According to r²SCAN ΔSCF on r²SCAN+rVV10 geometries, a surface Ag atom (bonded to 9 Ag, and to Zn of the adsorbate; level with the adsorbate-free surface's top heavy atom; one of 3 alike) beside the adsorbed product of the step ZnEt2 → ZnEt* + Et* on Ag(111) (clean surface) (coverage 0.87 per nm²) (remark: its lab check passed, but had no case like this; the product may have lower forms) has a BE(Ag 3d5/2) relative to the Fermi edge with single-line experimental calibration of 368.29 eV, an Ag 3d5/2 chemical shift referenced to the substrate's own Ag 3d5/2 line of -0.02 eV, an Ag 3d5/2 BE shift from the substrate line (initial-state part only) of -0.02 eV and a final-state term of ΔE_B(Ag 3d5/2) relative to the substrate peak of 0.00 eV.

At the PBEsol + Kubo-Greenwood level, randomly placed Ag atoms on Al sites in Al (space group Fm-3m) (5.8 per 100 lattice sites, atoms at rest, averaged over directions) shows a residual (zero-temperature) resistivity of 5.2 micro-ohm cm and a specific residual resistivity of the defects ρ_0/c of 0.90 μΩ cm per % of sites.

According to B2GP-PLYP-D3(BJ)//ωB97X-D3(BJ), gaseous TeCl(NHtBu) (name: (tert-butylamido)chlorotellurium) (remark: not checked against measurements) has a vertical ionization energy of 8.14 eV, a VEA of 0.07 eV, an adiabatic EA of 1.47 eV and a vertical detachment energy (VDE) of the anion of 2.88 eV.

At the HSE06 level, a Cr atom occupying a Ga lattice site in gallium monophosphide (GaP) (in its lowest form at each charge) (remark: not checked against measurements) shows a defect level E(+1/0) − E_v, hydrostatic strain with ΔV/V₀ = -1.5% of 0.281 eV, a defect level E(+1/0) − E_v, hydrostatic strain with ΔV/V₀ = +1.5% of 0.274 eV, a charge transition level ε(+1/0) relative to the VBM at -2% biaxial strain in the (001) plane, most favorable defect orientation of 0.102 eV, a charge transition level ε(+1/0) relative to the VBM at +2% biaxial strain in the (001) plane, most favorable defect orientation of 0.067 eV, a (+1/0) charge transition level above the VBM at -1% strain under uniaxial stress along [110], most favorable defect orientation of 0.202 eV and a (+1/0) charge transition level above the VBM at +1% strain under uniaxial stress along [110], most favorable defect orientation of 0.190 eV.

At the r2SCAN level, an O vacancy holding one H in amorphous In-Ta oxide (In:Ta = 5:1) (charge +1, with H bonded to In at 2.02 Å, In at 2.14 Å, In at 2.29 Å, and 2.54 Å from the nearest O) (remark: a learned potential made the glass; this method's wavenumbers just missed their lab check) shows a frequency of the highest harmonic H mode of 1103 cm-1 and a H Bader charge of -0.50 e.

At the r²SCAN+rVV10 level, a substrate-free Hf0.5Zr0.5O2 film 6 cation layers thick, cut parallel to the (101) plane of the tetragonal P42/nmc crystal (indexed on a 3.6 × 3.6 × 5.2 Å cell, Hf and Zr in alternate planes, bare, doped with 2 Lu for Hf and 1 O vacancy per 45 Å² cell, dopants in the second cation layer) (remark: not checked against measurements; the k-mesh can miss a band edge; 4f levels left out) shows an IE (dopant-side face) of 6.11 eV, an ionisation energy of the far face of 7.15 eV, an E_EA at the dopant-side face of 1.91 eV, an electron affinity E_ea of the film face away from the dopants of 2.95 eV and a calculated E_gap (counting any surface states) of 4.20 eV.

At the HSE06 on r²SCAN geometries level, an O atom (bonded to 2 In and 1 Ga; 2.71 Å from the defect) at interstitial H (charge +1; as a hydroxyl; nearest metals Zn at 2.3 Å, Ga at 2.6 Å, In at 2.6 Å, In at 2.7 Å and Ga at 2.9 Å) in amorphous In-Ga-Zn oxide (In:Ga:Zn = 2:3:1) (remark: such values missed their lab check; a learned potential made the glass) shows a ¹⁷O quadrupolar coupling constant C_Q of 5.21 MHz.

According to r2SCAN, InAs (space group F-43m) (in shear on (110) along [1-10], other stresses relaxed) has a shear-induced dilatation at 21% shear strain of -1.3 %, a shear-induced dilatation at 24.5% shear strain of -1.9 %, a shear-induced dilatation at 28% shear strain of -2.6 %, a shear-induced dilatation at 31.5% shear strain of -3.4 %, a shear-induced dilatation at 35% shear strain of -4.3 % and a shear-induced dilatation at 38.5% shear strain of -5.4 %.